First-principles data

We ran DFT (r2SCAN) on the (101) surface of GdPb (space group P4/mmm) and found that its work function φ is 3.61 eV.